Simulation summary

- tetragonal tungsten silicide [I4/mmm], 1/2[1-11](110) slip, interlayer distance across the slip plane: 2.27 Å: DFT (r2SCAN) (remark: not checked against measurements) γ_usf with in-plane atomic positions held fixed and relaxation along the plane normal 2585 mJ/m², fraction of the full slip at which the generalized stacking fault energy peaks, relaxed only along the normal 0.27, maximum restoring stress, relaxation along the plane normal only 31.83 GPa
- hexagonal hafnium metal [P6_3/mmc], 1/3[1-100](0001) slip, in-plane biaxial strain of −2% (negative = compressive): DFT (r2SCAN) (remark: not checked against measurements; this method probably overstates the magnetism) γ_usf with in-plane atomic positions held fixed and relaxation along the plane normal 490 mJ/m², fraction of the full slip at which the generalized stacking fault energy peaks, relaxed only along the normal 0.67, maximum restoring stress, relaxation along the plane normal only 6.33 GPa, GSFE at full slip (normal relaxation only) 331 mJ/m²
- BeSe [F-43m], slip by 1/2[1-10] on (110): PBEsol on r2SCAN geometries (remark: not checked against measurements) γ_usf with in-plane atomic positions held fixed and relaxation along the plane normal 1654 mJ/m²
- NbAs [I41md], slip by [100] on (010), between atomic planes 1.73 Å apart: RPBE on r2SCAN geometries (remark: not checked against measurements) γ_usf with in-plane atomic positions held fixed and relaxation along the plane normal 2091 mJ/m²
- cubic aluminium phosphide [F-43m], 1/2[1-10](111) slip, cut between bilayers, i.e. shuffle set: DFT (r2SCAN) (remark: not checked against measurements) unstable SFE with both in-plane and out-of-plane relaxation 1277 mJ/m², position of the unstable stacking fault as a fraction of the slip vector (normal and lateral relaxation) 0.5
- cubic zinc(II) sulfide [F-43m], 1/6[11-2](111) slip, slip between the narrowly spaced planes (glide set), 10×10²⁰ valence-band holes per cubic centimetre: DFT (r2SCAN) (remark: not checked against measurements) γ_usf with in-plane atomic positions held fixed and relaxation along the plane normal 707 mJ/m², fraction of the full slip at which the generalized stacking fault energy peaks, relaxed only along the normal 0.5, maximum restoring stress, relaxation along the plane normal only 11.01 GPa, GSFE at full slip (normal relaxation only) 13.6 mJ/m²
- GaSb [F-43m], slip by 1/6[11-2] on (111), in the glide set, with 2×10²⁰ free electrons per cm³: PBEsol on r2SCAN geometries (remark: not checked against measurements) γ_usf with in-plane atomic positions held fixed and relaxation along the plane normal 1074 mJ/m², GSFE at full slip (normal relaxation only) 48.3 mJ/m²
- HfSi2 [Cmcm], slip by [100] on (001), between atomic planes 1.82 Å apart, axes c < a < b: DFT (r2SCAN) (remark: not checked against measurements) γ_usf with in-plane atomic positions held fixed and relaxation along the plane normal 1859 mJ/m², fraction of the full slip at which the generalized stacking fault energy peaks, relaxed only along the normal 0.5, maximum restoring stress, relaxation along the plane normal only 22.17 GPa
- hexagonal titanium diboride [P6/mmm], [0001](11-20) slip, interlayer distance across the slip plane: 1.51 Å: RPBE on r2SCAN geometries (remark: not checked against measurements) γ_usf with in-plane atomic positions held fixed and relaxation along the plane normal 4314 mJ/m²
- cubic copper [Fm-3m], 1/6[11-2](111) slip, twinning slip on the layer neighbouring an intrinsic stacking fault: LDA on r2SCAN geometries (remark: not checked against measurements) γ_usf above the defect-free crystal, relaxed only along the plane normal 229 mJ/m², GSFE at full slip relative to the perfect crystal, out-of-plane relaxation only 50.6 mJ/m²
- Re [P63/mmc], slip by 1/3[1-100] on (0001), under 3% compressive strain along the plane's normal, counting the work against that constant stress: DFT (r2SCAN) (remark: not checked against measurements) γ_usf with in-plane atomic positions held fixed and relaxation along the plane normal 753 mJ/m², fraction of the full slip at which the generalized stacking fault energy peaks, relaxed only along the normal 0.58, maximum restoring stress, relaxation along the plane normal only 12.04 GPa, GSFE at full slip (normal relaxation only) 219 mJ/m²
- cubic nickel disilicide [Fm-3m], 1/2[1-10](111) slip, interlayer distance across the slip plane: 1.55 Å: LDA on r2SCAN geometries (remark: not checked against measurements; the true top may lie between two points) unstable SFE with both in-plane and out-of-plane relaxation 797 mJ/m²
- RhAl [Pm-3m], slip by [001] on (110), under 2% compressive biaxial strain in the plane: DFT (r2SCAN) (remark: not checked against measurements) γ_usf with in-plane atomic positions held fixed and relaxation along the plane normal 1561 mJ/m², fraction of the full slip at which the generalized stacking fault energy peaks, relaxed only along the normal 0.5, maximum restoring stress, relaxation along the plane normal only 16.97 GPa
- hexagonal germanium [P6_3/mmc], 1/3[-12-10](10-10) slip, interlayer distance across the slip plane: 2.31 Å: PBEsol on r2SCAN geometries (remark: not checked against measurements) γ_usf with in-plane atomic positions held fixed and relaxation along the plane normal 1155 mJ/m²
- orthorhombic tricopper germanide [Pmmn], [100](010) slip, glide-plane interlayer distance 2.08 Å, b the shortest and a the longest cell axis: RPBE on r2SCAN geometries (remark: not checked against measurements) γ_usf with in-plane atomic positions held fixed and relaxation along the plane normal 502 mJ/m²
- hexagonal zinc(II) oxide [P6_3mc], 1/3[1-100](0001) slip, glide set, n-type, free carriers 2×10²⁰ /cm³: LDA on r2SCAN geometries (remark: not checked against measurements) γ_usf with in-plane atomic positions held fixed and relaxation along the plane normal 1060 mJ/m², GSFE at full slip (normal relaxation only) 50.3 mJ/m²